Calculated properties

Calculations on a surface Ti atom (bonded to 5 N, and to Si of the adsorbate; level with the adsorbate-free surface's top heavy atom) beside intact adsorbed SiH3 on pristine TiN(100) (0.86 nm⁻² coverage) with r2SCAN on r2SCAN+rVV10 geometries yield a Ti Bader charge (ground state) of 1.79 e and a net Bader charge of the core-ionized titanium atom, core-hole charge included of 1.41 e. Calculations on a Ti atom (in C2H8NOTi; bonded to O and N, and to 2 O of the surface) of the adsorbed product of the step (O)2Ti(NMe2)2* + H2O → (O)2Ti(NMe2)(OH)* + HNMe2 (earlier: Ti(NMe2)4 binds at O-H and loses NMe2 as HNMe2, then the grafted group loses NMe2 as HNMe2 to another O-H) on hydroxylated anatase TiO2(001), with 4.7 terminal OH per nm² (coverage 0.78 per nm²) with r2SCAN on r2SCAN+rVV10 geometries (remark: the real surface's full reconstruction is left out; one NMe2 had taken a further hydrogen beforehand, which the equation doesn't show; the product may have lower forms; less sure, as electrons probably drifted into a level that the hole pulls down) yield a net Bader charge of the core-ionized titanium atom, core-hole charge included of 2.00 e and an adsorbate's uptake of Bader electrons in response to core ionisation (overstates the charge transfer) of 0.74.